Calculated properties

Formula, Symmetry, System, Method, Remark, Result
CuAl2, I4/mcm, La on Al's site, r²SCAN, not checked against measurements, "defect formation energy of dissolved La, chemical potentials fixed by bulk La and bulk Al 0.15 eV"
"a 4-atom Sb cluster on TiN(111), with a full layer of O in the places of the next N", -, unreacted with the surface, RPBE, the same calculation in r2SCAN+rVV10 missed its lab check; an idealized termination; the flat form isn't level, relative energy of the upright or heaped isomer with respect to the flat-lying isomer -1.56 eV
substitutional C on the Si site near the Al2O3/4H-SiC(0001) interface, -, "0.6 Å into the 4H-SiC from interface 2, the C face, (000-1), of 4H-SiC against Al2O3, at a site bonded to 4 C", HSE, one site in one model, "net magnetic moment (spin only) in charge state -1 1 μ_B; shortest bond distance from the C atom, to a neighboring C, charge state -1 1.583 Å; partial charge of the carbon atom from intrinsic atomic orbitals, charge state -1 0.10 e; largest Hirshfeld-projected spin on any one atom, an C atom, charge state -1 0.62 μ_B"
the aqueous cleavage of the Ge-Si bond of GeH(SiH3)F-SiH3 (a cluster model of SiGe) by OH⁻, -, "3 further explicit waters, etchant at 1 mol/L, associative path", ωB97M-V/SMD//B3LYP-D4, this method missed its lab check, "electronic energy of the germanium–silicon bond cleavage transition state (TS2) referenced to the infinitely separated reactants 38.2 kJ mol⁻¹; electronic energy of the bond-cleaved second intermediate (new substituent at the center) measured from the reactants at infinite separation 12.0 kJ mol⁻¹; E_elec(TS3, H transfer) − ΣE_elec(isolated reactants) 34.6 kJ mol⁻¹"
uncovered β-Mo2N (001) surface, -, "ordered monolayer of the thiol C4H10S (R-SH → RS* + ½ H2, R = butyl), 3.69 molecules per nm², 2 per cell", optB88-vdW on rev-vdW-DF2 geometries, "not checked against measurements; r2SCAN+rVV10's magnetism here may be an artefact; the uncoated surface has a lower, rebuilt form", "per-molecule reaction energy ΔE_r (from the uncoated surface and gaseous reactant, ΔE_r < 0 favorable) -2.47 eV"
intermetallic Mo3Al, Pm-3n, "In substitutional on Mo, rich limits set by the pure elements or spontaneous vacancies, ignoring other compounds", optB86b-vdW on r²SCAN geometries, not checked against measurements, "solution energy of In under Mo-rich conditions, relative to bulk In 2.40 eV; solution energy of In under Al-rich conditions, relative to bulk In 2.09 eV"
Ta2AlC, P63/mmc, "Be migration by the vacancy mechanism, on Al's site, paired with a vacancy of Al", RPBE on r²SCAN geometries, the same calculation in r2SCAN missed its lab check, activation energy of diffusion at a fixed vacancy concentration 0.72 eV
F-43m GaP host with selenium incorporated at 1.56% of the phosphorus lattice positions (3.9×10²⁰ cm⁻³), -, "periodic array of neutral dopants, at the undoped r2SCAN lattice, no spin-orbit coupling", LAK on r²SCAN geometries, the same calculation in HSE06 missed its lab check, optical mass for the same number of electrons added to the frozen bands of the undoped host 0.400 mₑ; unscreened plasma energy of the undoped host in the rigid-band approximation at the same electron concentration 1.15 eV
Ti2CN, I41/amd, "bound F–vacancy pair, with the vacancy on the C site,, F next to 6 Ti, one N atom moved from its own site to a site of C, including the vacancy's formation, F taken from F2 gas, removed C referred to the pure element", r²SCAN, not checked against measurements, E_sol (no ZPE) -2.76 eV; heat of solution with zero-point correction -2.74 eV
H loss from SiHI2* to give SiI2* and H* on the Si-terminated (110) facet of Mo3Si already carrying 14.8 N adatoms per nm², -, 1.35 nm² cell, optB88-vdW//rev-vdW-DF2, "the same calculation in rev-vdW-DF2 missed its lab check on clean surfaces' barriers; the surface itself rearranges; the layer rearranges into a lower form than its reference; the layer has a lower arrangement that the search missed; counts from the reactant's rearranged layer; the top may be too high, as its layer is in a higher form than the reactant's; may include a further rebuilding of the surface; the products may have a lower form, or attract; the top lies below the separated reactants or products", reverse E_a relative to isolated adsorbed products -0.29 eV
amorphous In-Ga-Zn oxide (In:Ga:Zn = 2:1:3), -, "Zn atom (bonded to 4 O; 3.56 Å from the defect) at an O vacancy holding one H (charge -1; as H on metal; the missing O was bonded to 2 In and 1 Ga; nearest metals In at 1.9 Å, Ga at 1.9 Å, In at 2.4 Å, Zn at 2.6 Å and Zn at 3.3 Å)", HSE06 on r²SCAN geometries, "such values missed their lab check; a learned potential made the glass; it may ionize in a larger cell; metals trap two of the electrons, and in HSE06 such forms are almost never as stable as charge +1; the sign means little, as η is near 1", zinc-67 quadrupolar coupling C_Q 13.1 MHz
single Cu adatom on the Al(111) surface whose outermost layer is one-quarter W, -, -, transition-state theory on PBEsol with r²SCAN+rVV10's prefactor, "not checked against measurements; the adatom is metastable, as it's lower once it enters or rearranges the surface; the added element's arrangement is assumed", Γ_hop per path in the easiest direction at 25 °C 530000 s⁻¹; Γ_hop per path in the easiest direction at 100 °C 1.1e+07 s⁻¹; Γ_hop per path in the easiest direction at 250 °C 3.5e+08 s⁻¹; Γ_hop per path in the easiest direction at 400 °C 2.4e+09 s⁻¹
"N(ads) on bare Nb(110), atomic adsorption", -, coverage 0.81 per nm², r²SCAN+rVV10, -, minimum N-Nb distance between adsorbate N and surface Nb 2.02 Å
amorphous oxide of Ga and Zn in the atomic ratio 5:1, -, "O atom (bonded to 3 Ga; 2.69 Å from the defect) at an O vacancy holding one H (charge -1; as H on metal; the missing O was bonded to 3 Ga; nearest metals Ga at 1.6 Å, Ga at 2.1 Å, Ga at 2.2 Å, Zn at 3.2 Å and Ga at 3.6 Å)", HSE06 on r²SCAN geometries, such values missed their lab check; a learned potential made the glass; metals trap two of the electrons, C_Q(¹⁷O) 6.37 MHz
Ge dangling bond (backed by two Si and one Ge) with added OH near the interface of SiO2 on relaxed Si0.25Ge0.75(001), -, 0.9 Å into the Si0.25Ge0.75 from interface 1, HSE, "one site in one model; the site was built around H, so may be tight; a lower structure may be missing; not checked against measurements", "E_pass with O2 and H2 molecules, E_F at midgap of Si0.25Ge0.75, negative means exothermic -3.29 eV; passivation ΔE (exothermic negative) for reaction with H2O giving off 1/2 H2, Fermi level at gap center of Si0.25Ge0.75 -0.67 eV"
gaseous GeCl2(PH3), -, name: dichloro(phosphine)germanium, binary-encounter-Bethe (BEB) theory on G0W0 levels//ωB97X-D3(BJ), not checked against measurements, "electron-impact ionization rate constant (Maxwellian EEDF, T_e = 2 eV) 5.7e-16 m³/s; electron-impact ionization rate constant (Maxwellian EEDF, T_e = 3 eV) 4.4e-15 m³/s; electron-impact ionization rate constant (Maxwellian EEDF, T_e = 5 eV) 2.7e-14 m³/s; electron-impact ionization rate constant (Maxwellian EEDF, T_e = 10 eV) 1.3e-13 m³/s"